Task: estimate the r²SCAN on r²SCAN+rVV10 geometries result for Cl-substituted γ-InSe (R3m, 3.12% Cl on the Se site, 5.3×10²⁰ cm⁻³) (bulk layered crystal, periodic array of neutral dopants, site bound to 3 In within the top half of its layer (z axis), at the pristine r2SCAN+rVV10 lattice, spin-orbit coupling not included) (remark: not checked against measurements).
Answer: VBM energy of the doped crystal relative to the pristine VBM, after alignment at the host cores -0.055 eV, spectral weight retained by the valence band edge 97 %, Cl share of the VB edge 0.6 %, host-core-aligned shift of the conduction band minimum (CBM) with doping -0.084 eV, spectral weight retained by the conduction band edge 97 % and Cl-projected weight of the conduction-band edge 1.4 %

Q: What does LAK on r²SCAN geometries give for the F-43m InSb host with mercury incorporated at 3.12% of the indium lattice positions (4.5×10²⁰ cm⁻³) (periodic dopant array, charge state q = 0, cell fixed to the undoped r2SCAN+rVV10 lattice, no SOC) (remark: not checked against measurements)?
A: The VBM energy of the doped crystal relative to the pristine VBM, after alignment at the host cores is 0.090 eV, the spectral weight retained by the valence band edge is 96 %, the Hg share of the VB edge is 2.0 %, the host-core-aligned shift of the conduction band minimum (CBM) with doping is 0.025 eV, the spectral weight retained by the conduction band edge is 100 % and the Hg-projected weight of the conduction-band edge is 1.3 %.

Task: estimate the r²SCAN result for β-Ga2O3 (C2/m) with Tl on 1.67% of the Ga sites (6.3×10²⁰ cm⁻³) (periodic array of neutral dopants, site beside 6 O, at the undoped r2SCAN lattice, site symmetry m, no spin-orbit coupling) (remark: not checked against measurements; another form is close in energy, and other methods may prefer it).
Answer: VBM energy of the doped crystal relative to the pristine VBM, after alignment at the host cores -0.006 eV, spectral weight retained by the valence band edge 98 %, Tl share of the VB edge 1.2 %, host-core-aligned shift of the conduction band minimum (CBM) with doping -0.071 eV, spectral weight retained by the conduction band edge 97 % and Tl-projected weight of the conduction-band edge 5.0 %

Task: estimate the r²SCAN on r²SCAN+rVV10 geometries result for P-3m1 HfS$_{2}$ doped with 3.1×10^20 cm^-3 Nb on Hf sites (2.08% substitution) (bulk layered crystal, periodic array of neutral dopants, at the undoped r2SCAN+rVV10 lattice, site symmetry 2/m, no spin-orbit coupling) (remark: not checked against measurements; another form is close in energy, and other methods may prefer it).
Answer: VBM energy of the doped crystal relative to the pristine VBM, after alignment at the host cores -0.003 eV, spectral weight retained by the valence band edge 100 %, Nb share of the VB edge 0.0 %, VB edge exchange splitting (minority spin minus majority spin) 0.002 eV, host-core-aligned shift of the conduction band minimum (CBM) with doping -0.013 eV and spectral weight retained by the conduction band edge 69 %

Q: What does LAK on r²SCAN geometries give for the F-43m GaP host with carbon incorporated at 3.12% of the phosphorus lattice positions (7.7×10²⁰ cm⁻³) (periodic neutral impurities, r2SCAN lattice of the undoped host, spin-orbit coupling neglected) (remark: not checked against measurements)?
A: The VBM energy of the doped crystal relative to the pristine VBM, after alignment at the host cores is 0.052 eV, the spectral weight retained by the valence band edge is 99 %, the C share of the VB edge is 2.4 %, the host-core-aligned shift of the conduction band minimum (CBM) with doping is 0.053 eV, the spectral weight retained by the conduction band edge is 98 % and the C-projected weight of the conduction-band edge is 0.4 %.

Task: estimate the LAK on r²SCAN+rVV10 geometries result for V-doped 2H-MoTe$_{2}$ (P63/mmc) with 2% of Mo sites substituted (2.6×10²⁰ cm⁻³) (layered crystal in bulk form, neutral dopant superlattice, r2SCAN+rVV10 cell parameters of the undoped host, SOC excluded) (remark: not checked against measurements).
Answer: VBM energy of the doped crystal relative to the pristine VBM, after alignment at the host cores 0.043 eV, spectral weight retained by the valence band edge 85 %, V share of the VB edge 4.8 %, VB edge exchange splitting (minority spin minus majority spin) 0.040 eV, host-core-aligned shift of the conduction band minimum (CBM) with doping 0.013 eV and spectral weight retained by the conduction band edge 99 %

Task: estimate the LAK on r²SCAN geometries result for the F-43m CdTe host with phosphorus incorporated at 6.25% of the tellurium lattice positions (9.0×10²⁰ cm⁻³) (periodic dopant array, charge state q = 0, cell fixed to the undoped r2SCAN+rVV10 lattice, no SOC) (remark: not checked against measurements).
Answer: VBM energy of the doped crystal relative to the pristine VBM, after alignment at the host cores 0.081 eV, spectral weight retained by the valence band edge 96 %, P share of the VB edge 6.7 %, host-core-aligned shift of the conduction band minimum (CBM) with doping 0.033 eV, spectral weight retained by the conduction band edge 99 % and P-projected weight of the conduction-band edge 3.1 %

Q: What does HSE06 on r²SCAN geometries give for cubic SiC (3C, F-43m) with 3.12% of the carbon atoms replaced by cadmium (1.5×10²¹ cm⁻³) (periodic neutral impurities, r2SCAN lattice of the undoped host, spin-orbit coupling neglected) (remark: not checked against measurements)?
A: The VBM energy of the doped crystal relative to the pristine VBM, after alignment at the host cores is -0.263 eV, the spectral weight retained by the valence band edge is 83 %, the Cd share of the VB edge is 1.0 %, the VB edge exchange splitting (minority spin minus majority spin) is 0.043 eV, the host-core-aligned shift of the conduction band minimum (CBM) with doping is 0.100 eV and the spectral weight retained by the conduction band edge is 90 %.

Q: What does r²SCAN give for the F-43m InSb host with bismuth incorporated at 6.25% of the antimony lattice positions (9.0×10²⁰ cm⁻³) (periodic dopant array, charge state q = 0, cell fixed to the undoped r2SCAN+rVV10 lattice, no SOC) (remark: not checked against measurements)?
A: The VBM energy of the doped crystal relative to the pristine VBM, after alignment at the host cores is 0.030 eV, the spectral weight retained by the valence band edge is 99 %, the Bi share of the VB edge is 5.1 %, the host-core-aligned shift of the conduction band minimum (CBM) with doping is -0.049 eV, the spectral weight retained by the conduction band edge is 99 % and the Bi-projected weight of the conduction-band edge is 2.6 %.

Task: estimate the HSE06 on r²SCAN+rVV10 geometries result for 2H-WS2 (P63/mmc) with F on 6.25% of the S sites (2.3×10²¹ cm⁻³) (bulk layered crystal, periodic array of neutral dopants, at the undoped r2SCAN+rVV10 lattice, site symmetry m, no spin-orbit coupling) (remark: not checked against measurements; another form is close in energy, and other methods may prefer it).
Answer: VBM energy of the doped crystal relative to the pristine VBM, after alignment at the host cores -0.049 eV, spectral weight retained by the valence band edge 95 %, F share of the VB edge 0.6 %, VB edge exchange splitting (minority spin minus majority spin) 0.054 eV, host-core-aligned shift of the conduction band minimum (CBM) with doping -0.010 eV and spectral weight retained by the conduction band edge 67 %

Task: estimate the TASK on r²SCAN geometries result for rutile GeO$_{2}$ (P42/mnm) with a 6.25% Ti fraction on the Ge sublattice (2.2×10²¹ cm⁻³) (periodic neutral impurities, r2SCAN lattice of the undoped host, spin-orbit coupling neglected) (remark: not checked against measurements).
Answer: VBM energy of the doped crystal relative to the pristine VBM, after alignment at the host cores -0.013 eV, spectral weight retained by the valence band edge 100 %, Ti share of the VB edge 0.1 %, host-core-aligned shift of the conduction band minimum (CBM) with doping 0.266 eV, spectral weight retained by the conduction band edge 91 % and Ti-projected weight of the conduction-band edge 1.0 %

Q: What does TASK on r²SCAN geometries give for Zn$_{2}$SnO$_{4}$ (P$_{4122}$) doped with 3.1×10^21 cm^-3 Cl on O sites (6.25% substitution) (periodic array of neutral dopants, site beside 3 Zn and 1 Sn, at the undoped r2SCAN lattice, no spin-orbit coupling) (remark: not checked against measurements)?
A: The VBM energy of the doped crystal relative to the pristine VBM, after alignment at the host cores is -0.098 eV, the spectral weight retained by the valence band edge is 85 %, the Cl share of the VB edge is 1.1 %, the host-core-aligned shift of the conduction band minimum (CBM) with doping is -0.141 eV, the spectral weight retained by the conduction band edge is 94 % and the Cl-projected weight of the conduction-band edge is 2.6 %.

Task: estimate the TASK on r²SCAN geometries result for the R3m phase of InGaZnO$_{4}$ with antimony impurities occupying 4% of the zinc lattice sites (4.9×10²⁰ per cm³) (crystal with separate Ga and Zn layers, neutral dopants in a periodic supercell, undoped r2SCAN lattice parameters, C$_{s}$ site symmetry, without SOC) (remark: not checked against measurements).
Answer: VBM energy of the doped crystal relative to the pristine VBM, after alignment at the host cores -0.039 eV, spectral weight retained by the valence band edge 90 %, Sb share of the VB edge 0.0 %, host-core-aligned shift of the conduction band minimum (CBM) with doping 0.132 eV, spectral weight retained by the conduction band edge 86 % and Sb-projected weight of the conduction-band edge 4.1 %

Q: What does TASK on r²SCAN geometries give for Si3Ge (P-4m2) with Tl on 1.04% of the Si sites (3.8×10²⁰ cm⁻³) (ordered alloy, periodic array of neutral dopants, site beside 2 Si and 2 Ge, at the undoped r2SCAN lattice, site symmetry mm2, no spin-orbit coupling) (remark: not checked against measurements; another form is close in energy, and other methods may prefer it)?
A: The VBM energy of the doped crystal relative to the pristine VBM, after alignment at the host cores is 0.169 eV, the spectral weight retained by the valence band edge is 78 %, the Tl share of the VB edge is 7.0 %, the host-core-aligned shift of the conduction band minimum (CBM) with doping is 0.024 eV, the spectral weight retained by the conduction band edge is 98 % and the Tl-projected weight of the conduction-band edge is 0.4 %.

Q: What does r²SCAN give for Si3Ge (P-4m2) with Pb on 3.12% of the Ge sites (3.8×10²⁰ cm⁻³) (ordered alloy, periodic array of neutral dopants, at the undoped r2SCAN lattice, no spin-orbit coupling) (remark: not checked against measurements)?
A: The VBM energy of the doped crystal relative to the pristine VBM, after alignment at the host cores is 0.033 eV, the spectral weight retained by the valence band edge is 97 %, the Pb share of the VB edge is 2.7 %, the host-core-aligned shift of the conduction band minimum (CBM) with doping is -0.023 eV, the spectral weight retained by the conduction band edge is 99 % and the Pb-projected weight of the conduction-band edge is 2.4 %.

Task: estimate the LAK on r²SCAN geometries result for rutile GeO$_{2}$ (P42/mnm) with a 2.08% Cl fraction on the O sublattice (1.5×10²¹ cm⁻³) (periodic neutral impurities, r2SCAN lattice of the undoped host, spin-orbit coupling neglected) (remark: not checked against measurements).
Answer: VBM energy of the doped crystal relative to the pristine VBM, after alignment at the host cores -0.024 eV, spectral weight retained by the valence band edge 96 %, Cl share of the VB edge 1.7 %, host-core-aligned shift of the conduction band minimum (CBM) with doping -0.027 eV, spectral weight retained by the conduction band edge 98 % and Cl-projected weight of the conduction-band edge 1.3 %